Computed values

At the PBE level, brezinaite (Cr3S4) shows a DOS near EF (about ±0.2 eV) of 0.366 states/eV per atom, a spin polarization near EF of 16.55 % and a largest single-site spin moment (m_max) of 2.913 μ_B. Measurements on Cr3S4 (C2/m) find an ordered moment of 2.3 μB (monoclinic, for Cr, neutron diffraction).
According to PBEsol, the (100) surface of ε-HfH2 [I4/mmm] (5.2 Å film) has a DOS near EF (about ±0.2 eV) of 0.313 states/eV per atom.
According to r²SCAN, the (100) surface of Nb2C [Pnma] (10.9 Å film) has a DOS near EF (about ±0.2 eV) of 0.596 states/eV per atom.
At the r²SCAN level, the (010) surface of La2GaAl2As [Imm2] (8.7 Å film) shows a DOS near EF (about ±0.2 eV) of 0.537 states/eV per atom.
According to PBE+D3(BJ), a 2D sheet of NbS2 [P-3m1] (2 layers thick) has a DOS near EF (about ±0.2 eV) of 0.571 states/eV per atom.
At the PBE+D3(BJ) level, a sheet of TaNbS2Se2 [C2/m] (1 layer) shows a DOS near EF (about ±0.2 eV) of 0.533 states/eV per atom.
At the r²SCAN level, CoIrSi4 (101) [P4/mmm] (12.8-Å-thick slab) shows a DOS near EF (about ±0.2 eV) of 0.290 states/eV per atom.
At the PBE level, beta-WB (001) [Cmcm] (6.2-Å-thick slab) shows a DOS near EF (about ±0.2 eV) of 0.616 states/eV per atom.
According to r2SCAN+rVV10, a (100) surface slab of In4Ba (~7 Å thick) (remark: doubtful) has a DOS near EF (about ±0.2 eV) of 0.684 states/eV per atom.
According to WC, Cu2Sb (001) [P4/nmm] (18.5-Å-thick slab) has a DOS near EF (about ±0.2 eV) of 0.342 states/eV per atom.
According to PBE, a (100) film of Nb2Mo3 (about 13 Å thick ({211} on the underlying cubic axes), with W for the outermost Mo) has a DOS near EF (about ±0.2 eV) of 0.814 states/eV per atom.
According to PW91, alpha-WC has a DOS near EF (about ±0.2 eV) of 0.147 states/eV per atom.
According to vdW-DF, CaF2-type CoSi2 (111) (12.4-Å-thick slab) has a DOS near EF (about ±0.2 eV) of 0.537 states/eV per atom.
At the PBE level, Sn4Pt [Ccce] shows a DOS near EF (about ±0.2 eV) of 0.334 states/eV per atom.
According to PBE+D3(BJ), a 2D sheet of Hf2Te3S3 [Pm] (2 layers thick) has a DOS near EF (about ±0.2 eV) of 0.188 states/eV per atom.
At the PBE+D3(BJ) level, a 2D sheet of InBiMnTe4 [R3m] (thickness 1 layer) shows a DOS near EF (about ±0.2 eV) of 0.262 states/eV per atom, a spin polarization near EF of 28.50 % and a largest single-site spin moment (m_max) of 4.118 μ_B.
At the LDA level, B2 NiAl [Pm-3m] shows a DOS near EF (about ±0.2 eV) of 0.397 states/eV per atom and a ⟨vF⟩ of 7.534 10⁵ m/s.
According to r2SCAN+rVV10, a 2D sheet of WTaSe4 [C2/m] (thickness 1 layer) has a DOS near EF (about ±0.2 eV) of 0.510 states/eV per atom.
At the PBEsol level, a (11-20) surface slab of Sb (~11 Å thick) (remark: doubtful) shows a DOS near EF (about ±0.2 eV) of 0.140 states/eV per atom.
According to r²SCAN, NiPtCo2Fe2 (010) [Amm2] (5.5-Å-thick slab) has a DOS near EF (about ±0.2 eV) of 0.739 states/eV per atom, a spin polarization near EF of -66.85 % and a largest single-site spin moment (m_max) of 3.186 μ_B.
At the rSCAN level, Cu5Ni (110) [P4/mmm] (3.6-Å-thick slab) shows a DOS near EF (about ±0.2 eV) of 0.710 states/eV per atom.
According to PBE, CuCa2O2Cl2 [I4/mmm] has a DOS near EF (about ±0.2 eV) of 0.135 states/eV per atom.
At the rev-vdW-DF2 level, a 2D sheet of 1T-TiTe2 [P-3m1] (2 layers thick) shows a DOS near EF (about ±0.2 eV) of 0.467 states/eV per atom.
According to PBEsol, CoFeMn2 (010) [Immm] (3.9-Å-thick slab) (remark: doubtful) has a DOS near EF (about ±0.2 eV) of 1.466 states/eV per atom, a spin polarization near EF of -19.93 % and a largest single-site spin moment (m_max) of 2.617 μ_B.
At the PBEsol level, the (110) surface of RuIrCo3 [I4mm] (7.4 Å film) shows a DOS near EF (about ±0.2 eV) of 1.418 states/eV per atom, a spin polarization near EF of -27.05 % and a largest single-site spin moment (m_max) of 1.750 μ_B.
According to PBE, a (100) surface slab of Al4Ba (thickness ≈ 9 Å, Zn substituted for the outermost Al) has a DOS near EF (about ±0.2 eV) of 0.564 states/eV per atom.
According to PBE, C54-TiSi2 (001) (6.4-Å-thick slab) has a DOS near EF (about ±0.2 eV) of 0.883 states/eV per atom.
According to r2SCAN+SOC, Sn4Pb (100) [I-4m2] (7.0-Å-thick slab) has a DOS near EF (about ±0.2 eV) of 0.349 states/eV per atom.
At the rev-vdW-DF2 level, CoNi2Al3 [P-3m1] shows a DOS near EF (about ±0.2 eV) of 0.636 states/eV per atom.
At the AM05 level, the (100) surface of Ni2Cu5 [C2/m] (7.9 Å film) (remark: doubtful) shows a DOS near EF (about ±0.2 eV) of 0.730 states/eV per atom.
At the PBE level, Cu2MoTi (100) [Pmn2_1] (4.4-Å-thick slab) shows a DOS near EF (about ±0.2 eV) of 0.840 states/eV per atom.
According to r2SCAN+D3(BJ), Mg2Li (0001) [P6_3/mmc] (15.1-Å-thick slab) (remark: doubtful) has a DOS near EF (about ±0.2 eV) of 0.462 states/eV per atom.